Compound & Space group & Case & Theory & Remark & Mean outward shift of the defect site's first shell of neighbours [Å] & Largest shift of a host atom [Å] \\
\hline
tetragonal Sn$_3$AlZn$_4$Ba$_2$ & No. 115 & neutral Sn vacancy defect (4-fold site), cell size N$_{atoms}$ = 30 & r²SCAN & - & -0.072 & 0.153 \\
monoclinic Pt$_2$S$_2$SeTe & No. 8 & neutral Se vacancy defect (site 1 of 2), cell size N$_{atoms}$ = 36 & r²SCAN+D3(BJ) & - & 0.007 & 0.063 \\
tetragonal Fr$_5$HF$_4$ & No. 87 & neutral Fr vacancy defect (next to 4 F and 2 H), cell size N$_{atoms}$ = 30 & HSE & - & 0.379 & 0.416 \\
hexagonal W$_5$VN$_6$ & No. 187 & neutral W vacancy defect (site 3 of 3), cell size N$_{atoms}$ = 48 & r²SCAN & - & 0.042 & 0.145 \\
orthorhombic Cu$_3$SrO$_4$ & No. 65 & neutral Sr vacancy defect, cell size N$_{atoms}$ = 32 & r²SCAN & doubtful & 0.160 & 0.164 \\
trigonal ordered Mg$_{0.5}$Zn$_{0.5}$Se & No. 156 & neutral Se vacancy defect (site 4 of 6), cell size N$_{atoms}$ = 36 & r²SCAN & - & -0.290 & 0.328 \\
orthorhombic Cu$_4$NiCo$_3$ & No. 38 & neutral Co vacancy defect (next to 4 Co, 6 Cu and 2 Ni), cell size N$_{atoms}$ = 32 & r²SCAN & - & -0.025 & 0.041 \\
orthorhombic ordered In$_{0.75}$Al$_{0.25}$Sb & No. 38 & neutral Sb vacancy defect (next to 2 Al and 2 In), cell size N$_{atoms}$ = 32 & r²SCAN & - & 0.230 & 0.996 \\